Calculations on zinc-blende aluminium antimonide with PET-OMAD-S (machine-learned potential) yield a bulk modulus B_0 of 47 GPa. In experiments on it, the bulk modulus is 59.3 GPa (single crystal, 300 K).
With GLLB-SC, we obtain for HfSnSe4 [No. 12] a hole effective mass (harmonic mean over directions) of 0.403 m_0.